Calculated properties

Within r2SCAN+U, NiCoO4 (space group P2/m) is found to have a ΔEf of -0.76 eV/atom.